Computed values

With AM05, we obtain for monoclinic Y$_{6}$AlCr$_{2}$N$_{3}$ (C2/m, #12) (remark: not the ground state; doubtful: it includes the strain energy of another functional's geometry) an alloy formation enthalpy from the R-3m parent compounds Y$_{2}$CrN and Y$_{2}$AlN of -21.29 meV atom⁻¹.